DFT results

## cassiterite (stannic oxide), strained +1.5% in shear between [100] and [001]
DD-r²SCANH results
calculated E_g^dir: 3.705 eV
experiment: unstrained SnO2 (tetragonal, P42/mnm): band gap = 3.6 eV